Q: What does HSE06 give for Cr_Hf in non-crystalline O66.67Hf16.67Si16.67 (averaged over sites) (remark: this method missed its lab check; a learned potential made the glass; often inside a band)?
A: The vertical level above valence band (charge -1 to -2) is 6.24 eV and the vertical level below conduction band (charge -1 to -2) is -0.30 eV.

Q: What does r2SCAN give for tetragonal ZrRhIrIn [#119]?
A: The field gradient Vzz (Rh) is 0.36 ×10²¹ V/m².

Q: What does r2SCAN give for SrYRh6B4 [Pmmm]?
A: The universal anisotropy index is 0.02.

Q: What does r2SCAN give for orthorhombic TiW [#38]?
A: The width of hyperbolic range is 0.00 eV.

Task: estimate the r2SCAN shifted to the HSE06 gap result for hexagonal Na2ReO3 [#193].
Answer: Abbe number 10

Task: estimate the r2SCAN result for K3BiF7 [Cm].
Answer: energy above hull 45 meV/atom, cohesive energy 3.69 eV/atom, density 3.79 g/cm³ and formation energy with spin-orbit coupling -2.640 eV/atom

Q: What does r2SCAN give for the O_N-C_N complex in β-Si3N4 (remark: the host may rearrange around C_N–O_N(-2); C_N–O_N(-1) is lower with its parts further apart)?
A: The metastable transition level above valence band (-1/-2) is 3.64 eV.

Task: estimate the r2SCAN with HSE06 band edges result for W_In in monoclinic CuInW2O8 [#15] (growth conditions giving the lowest defect formation energy).
Answer: formation energy with Fermi level at valence band top (charge +2) 1.56 eV, formation energy with Fermi level at valence band top (charge +1) 2.28 eV and formation energy with Fermi level at valence band top (charge 0) 3.36 eV

Q: What does r2SCAN+rVV10 give for tetragonal LaSbSe [#129]?
A: The energy of formation is -1.76 eV/atom.

Q: What does r2SCAN give for tetragonal YNb2Ir2 [#139]?
A: The field gradient Vzz (Ir) is -19.5 ×10²¹ V/m², the field gradient's asymmetry (Ir) is 0.00, the quadrupole coupling size (Ir) is 385 MHz and the highest NQR line (Ir) is 192 MHz.

Task: estimate the r2SCAN+rVV10 with HSE06 band edges result for Fddd Ag2SO4(001) on P4/nmm PbClF(001) (remark: this method missed its lab check).
Answer: conduction offset (film less substrate) 0.13 eV

Task: estimate the r2SCAN + spin-orbit coupling result for tetragonal Zr3Mn2Au [#123].
Answer: magnetic anisotropy constant 0.55 MJ/m³, magnetic anisotropy energy 0.20 meV per magnetic atom and magnetic anisotropy field 2.9 T

Task: estimate the r2SCAN+rVV10 result for monoclinic Ba6AsN [#12].
Answer: site moments (N) -0.03 μB

Task: estimate the r2SCAN result for monoclinic La8FeSn2 [#12].
Answer: Curie Weiss temperature 62 K

Q: What does r2SCAN give for hexagonal TiV6Sn6 [#191]?
A: The site moments (Ti) is -0.65 μB.

Q: What does r2SCAN+rVV10 give for monoclinic ordered AgIn0.5Ga0.5TeSe [#5]?
A: The rms displacement at 298 K (Se, a) is 0.132 Å, the rms displacement at 298 K (Se, b) is 0.148 Å and the rms displacement at 298 K (Se, c) is 0.135 Å.